With DFT (PBEsol), we obtain for NiW [Pm-3m] (remark: doubtful: the cell is unstable against strain in DFT) a C11 of 146.4 GPa, a C12 of 355.2 GPa and a C44 of 90.29 GPa.
With EAM (force field), we obtain for MoFe2Pt [I-4m2] a C11 of 152.4 GPa, a C12 of 175.1 GPa, a C13 of 168.3 GPa, a C33 of 208.2 GPa and a C44 of 85.83 GPa.